First-principles data

Crystal; Space group; Functional; Magnetic moment [μB/atom]
Mg₂CdZnS₄; Pmn2₁; r2SCAN+rVV10; 0.00